DFT results

According to HSE06 hybrid DFT, a B interstitial (Bᵢ) in wurtzite CdSe (P6₃mc) (using elemental reference phases for the atomic chemical potentials) (remark: a lower state may be missing; not checked against measurements) has a defect formation energy at mid-gap of 2.80 eV, a most stable charge state with the Fermi level at midgap of 3 e, a defect formation energy at the valence band maximum (q = +3) of 0.43 eV and a defect formation energy at the valence band maximum (q = +1) of 2.62 eV.
According to LAK + Boltzmann transport with a constant mean free path, NaIrO3 (Cmcm) (r2SCAN structure, axes a < c < b) (remark: the same calculation in r2SCAN missed its lab check; so anisotropic that a polycrystal's value can lie far from the mean; numerically unsure, as it hardly conducts in one direction) has an initial slope dρ_H/dB of the ordinary Hall resistivity for B ∥ a at 295 K (negative if electron-like) of -6.55 ×10⁻¹⁰ m³/C, an ordinary R_H at 295 K (H ∥ b, low-field limit, negative if electron-like) of -1.69 ×10⁻¹⁰ m³/C, a normal Hall coefficient at 295 K in a weak magnetic field parallel to c (negative for n-type conduction) of 0.547 ×10⁻¹⁰ m³/C and an ordinary R_H at 295 K (low-field limit, directional average, negative if electron-like) of -2.56 ×10⁻¹⁰ m³/C.
According to LC-ωPBE-D3(BJ)/SMD//B3LYP-D4, the Si–H bond-breaking step for Si(OSiH₃)₂(SiH₃)-H + HF in aqueous solution (Si native oxide cluster model) (microsolvated by 3 extra waters, 1 mol/L etchant, associative route) (remark: this method missed its lab check) has an activation free energy at 25 °C (largest rise from the reactants or any earlier minimum) of 83.3 kJ mol⁻¹ and a log10(k_Eyring/s⁻¹) per bond at 25 °C with 1 mol/L etchant of -1.8.
According to PBEsol on r2SCAN+rVV10 geometries, a free-standing (101) slab of tetragonal (P42/nmc) HfO₂ with 6 cation layers (indexed on a 3.6 × 3.6 × 5.2 Å cell, bare, doped with 1 Si for Hf per 45 Å² cell, dopants in the middle layers) (remark: not checked against measurements) has a reaction energy for Si doping from alpha-cristobalite, expelling monoclinic-phase HfO₂ of 0.744 eV per Si and a magnitude of the doping-induced change in the vacuum-level step of 0.10 eV.
According to r2SCAN meta-GGA, Ta segregant at the coincidence interface between Mo(110) and β-Si₃N₄(0001) (area per solute 1.05 nm², supercell with 15:2 surface cells, rotation angle 19.5°, in-plane strains in Si₃N₄ of 3.6% and 1.5%) (remark: this method missed its lab check; an idealized interface, with no sites tried inside the Si3N4; includes a transfer of charge that parted faces wouldn't have) has a Rice-Wang change in work of separation per solute atom, solute on the Si₃N₄ fracture surface (negative if embrittling) of 0.63 eV and a change in Griffith work of interfacial separation due to the solute, per unit area, solute on the Si₃N₄ free surface after cleavage of 0.10 J/m².
At the scalar-relativistic ωB97M-V level, a free pair of neutral copper and lanthanum atoms (lowest potential curve found, separated-atom asymptote set to zero) (remark: not checked against measurements) shows a pair potential V(r) at r = 0.3 Å of 9718.2 eV, a pair potential V(r) at r = 0.35 Å of 6538.2 eV, a pair potential V(r) at r = 0.4 Å of 4562.4 eV, a pair potential V(r) at r = 0.45 Å of 3194.3 eV, a pair potential V(r) at r = 0.5 Å of 2284.4 eV and a pair potential V(r) at r = 0.6 Å of 1259.3 eV.
At the DFT (PBEsol) level, Zr₂Ca₃O₇ (Cmc2₁) (remark: not checked against measurements) shows a static k value (at 0 K) of 25.6.
According to RPBE//r2SCAN+rVV10, the reaction ZnI* + F* + HI(g) → ZnI2* + HF(g) at a top Zn atom (originally bonded to 5 F) on (110)-oriented ZnF₂ surface (1.65 nm² slab cell) (remark: not checked against measurements; a state may be metastable) has a reaction energy of the ligand uptake step of 0.31 eV.